DFT results

cyclic CH2CH2CH2CH2CHCH adsorbed on the Ir(100) surface by rev-vdW-DF2 (remark: this method missed its lab check) -> adsorption energy (negative values indicate binding) -1.78 eV, ΔE_form (ref. CH4(g) and H2(g)) 3.44 eV
Ru(CH2CHCHCH2)(PhEt) adsorbed on Ru(0001) precovered with 7.5 NH per nm², 1.59 nm² cell, PhEt: ethylbenzene by r2SCAN+rVV10//rev-vdW-DF2 (remark: the same calculation in rev-vdW-DF2 missed its lab check on clean surfaces; an adsorbate's ring lies on the surface, and has nearly left its metal; the layer has a lower arrangement that the search missed) -> adsorption energy (negative values indicate binding) -2.09 eV
H2O adsorbed on Mo(110) precovered with 3.6 PF3 per nm², 1.12 nm² cell by RPBE//rev-vdW-DF2 (remark: the same calculation in rev-vdW-DF2 missed its lab check on clean surfaces) -> adsorption energy (negative values indicate binding) -0.53 eV, ΔE_ads relative to the clean surface (positive = weaker adsorption) -0.24 eV
H2O2(ads) on Rh(111) with an initial acetylacetonate coverage of 1.9 per nm², 1.57 nm² cell, acac: acetylacetonate by RPBE//rev-vdW-DF2 (remark: the same calculation in rev-vdW-DF2 missed its lab check on clean surfaces; an adsorbed state may be short-lived) -> adsorption energy (negative values indicate binding) -0.21 eV